Computed values

r2SCAN predicts that monoclinic Al5N2Sb3 [Cm, No. 8] has a density of states within about 0.2 eV of the Fermi level of 0.219 states/eV per atom.
r2SCAN predicts that hexagonal Mn3Ir [P6_3/mmc, No. 194] (under 2 GPa) has a density of states within about 0.2 eV of the Fermi level of 1.036 states/eV per atom, a shear modulus (Hill average) of 175.5 GPa, a Young's modulus (Hill average) of 447.8 GPa, an elastic constant C11 of 549.6 GPa, an elastic constant C12 of 228.0 GPa and an elastic constant C13 of 200.8 GPa.
WC gives tetragonal Au2CuAs [P4/mmm, No. 123] a density of states within about 0.2 eV of the Fermi level of 0.298 states/eV per atom.
r2SCAN predicts that trigonal Fe7Ni2 [P-3m1, No. 164] (under biaxial strain of +3.6% in the (0001) plane, other dimensions fixed) has a density of states within about 0.2 eV of the Fermi level of 0.581 states/eV per atom, a spin polarisation near the Fermi level of -52.71 %, a largest spin moment on one atom of 3.103 μB, an orbital moment of the most magnetic element of 0.051 μB, an energy relative to the unstrained cell of 38.01 meV/atom and a mean in-plane stress, positive in tension of 13.33 GPa.
r2SCAN gives rhombohedral Sc4Ag2LiAl [R-3m, No. 166] a density of states within about 0.2 eV of the Fermi level of 0.856 states/eV per atom, a shear modulus (Hill average) of 33.79 GPa, a Young's modulus (Hill average) of 87.54 GPa, an elastic constant C11 of 131.0 GPa, an elastic constant C12 of 49.70 GPa and an elastic constant C13 of 36.10 GPa.
PBEsol+SOC gives rhombohedral LuNi4Ga2Al [R-3m, No. 166] a density of states within about 0.2 eV of the Fermi level of 0.503 states/eV per atom.
r2SCAN+SOC predicts that tetragonal Sc2PtCu2 [I4/mmm, No. 139] (uniaxial strain ∥ [110]: -1.6%) has a density of states within about 0.2 eV of the Fermi level of 0.360 states/eV per atom.
PBEsol gives A15 Ta3Au [Pm-3n, No. 223] (uniaxial strain ∥ [110]: -1.2%) a density of states within about 0.2 eV of the Fermi level of 1.451 states/eV per atom, an energy relative to the unstrained cell of 0.848 meV/atom and a uniaxial stress, positive in tension of -1.675 GPa.
PBEsol gives orthorhombic Hf3TiN2 [Amm2, No. 38] (under biaxial strain of +1% in the (001) plane, other dimensions fixed) a density of states within about 0.2 eV of the Fermi level of 0.450 states/eV per atom, an energy relative to the unstrained cell of 4.542 meV/atom and a mean in-plane stress, positive in tension of 5.109 GPa.
r2SCAN gives Ta6FeAlGa [P-6] a density of states within about 0.2 eV of the Fermi level of 0.551 states/eV per atom.
WC gives tetragonal Hf2Si [I4/mcm, No. 140] (uniaxial strain ∥ [100]: +3%) a density of states within about 0.2 eV of the Fermi level of 0.414 states/eV per atom.
PBEsol gives hexagonal Au2Ga [P6_3/mmc, No. 194] a density of states within about 0.2 eV of the Fermi level of 0.308 states/eV per atom.
r2SCAN gives monoclinic FeNi2Te4 [C2/m, No. 12] a density of states within about 0.2 eV of the Fermi level of 0.645 states/eV per atom, a spin polarisation near the Fermi level of -18.42 % and a largest spin moment on one atom of 1.914 μB.
TM gives Pt2CuZn [Pmmm] a density of states within about 0.2 eV of the Fermi level of 0.351 states/eV per atom, a mean Fermi velocity of 7.232 10⁵ m/s and an energy relative to the I4/mmm structure of 7.48 meV/atom.
PBEsol gives MoRu3Ni2 [Amm2] (+2% uniaxial strain along [100]) a density of states within about 0.2 eV of the Fermi level of 1.052 states/eV per atom, an energy relative to the unstrained cell of 6.748 meV/atom and a uniaxial stress, positive in tension of 8.629 GPa.
PBEsol predicts that trigonal Ta2Ru [P-3m1, No. 164] has a density of states within about 0.2 eV of the Fermi level of 0.403 states/eV per atom.